Simulation summary

strained cells' levels (r²SCAN, without spin-orbit coupling) gives SnBeCu₂Te₄ (I4̄) a deformation potential Ξ of the conduction band of 3.3 eV.
strained cells' levels (r²SCAN, without spin-orbit coupling) predicts that CuGaSeS (I212121) has a deformation potential Ξ of the conduction band of 6.9 eV.
strained cells' levels (r²SCAN, without spin-orbit coupling) predicts that NiMg₆O₈ (Fm3̄m) has a deformation potential Ξ of the conduction band of 1.5 eV.
strained cells' levels (r²SCAN, without spin-orbit coupling) predicts that LaCo4Sn3Sb9 (P1) has a deformation potential Ξ of the conduction band of 1.5 eV.
strained cells' levels (r²SCAN, without spin-orbit coupling) predicts that Zn2Ga3RhO8 (R-3m) (temperature: 300, bands: hse06, carriers: electrons, doping: 19) has a deformation potential Ξ of the conduction band of 7.3 eV.
strained cells' levels (r²SCAN, without spin-orbit coupling) gives alpha-ZrNI (Pmmn) (temperature: 300, bands: hse06, carriers: electrons, doping: 18) a deformation potential Ξ of the conduction band of 3.2 eV.
strained cells' levels (r²SCAN, without spin-orbit coupling) predicts that AgCuAl2Te4 (I-42m) (temperature: 600, bands: hse06, carriers: electrons, doping: 19) has a deformation potential Ξ of the conduction band of 5.2 eV.
strained cells' levels (r²SCAN, without spin-orbit coupling) gives BiTe₂ (C2/m) (temperature: 600, bands: hse06, carriers: electrons, doping: 19) a deformation potential Ξ of the conduction band of 2.5 eV.
strained cells' levels (r²SCAN, without spin-orbit coupling) gives RhBiSe (Pbca) (temperature: 600, bands: hse06, carriers: electrons, doping: 19) a deformation potential Ξ of the conduction band of 3.3 eV.
strained cells' levels (r²SCAN, without spin-orbit coupling) gives Cd₂SbAs (Pca2₁) a deformation potential Ξ of the conduction band of 3.1 eV.
strained cells' levels (r²SCAN, without spin-orbit coupling) gives Se₅S (C2/c) (temperature: 600, bands: hse06, carriers: electrons, doping: 19) a deformation potential Ξ of the conduction band of 1.3 eV.
strained cells' levels (r²SCAN, without spin-orbit coupling) gives ZnCdSb₂ (P2₁2₁2₁) (temperature: 300, bands: hse06, carriers: electrons, doping: 19) a deformation potential Ξ of the conduction band of 2.0 eV.
strained cells' levels (r²SCAN, without spin-orbit coupling) predicts that WYBaKO₆ (F4̄3m) (temperature: 900, bands: hse06, carriers: electrons, doping: 19) has a deformation potential Ξ of the conduction band of 0.5 eV.
strained cells' levels (r²SCAN, without spin-orbit coupling) predicts that PbPdTi (F4̄3m) (temperature: 600, bands: hse06, carriers: electrons, doping: 19) has a deformation potential Ξ of the conduction band of 1.0 eV.
strained cells' levels (r²SCAN, without spin-orbit coupling) gives AuCdCuSiTe₄ (I4̄) (temperature: 600, bands: hse06, carriers: electrons, doping: 19) a deformation potential Ξ of the conduction band of 6.2 eV.